First-principles data

## BiCuIn2Sn (No. 156)
PBEsol results
mean atomic volume: 25.0 Å³ per atom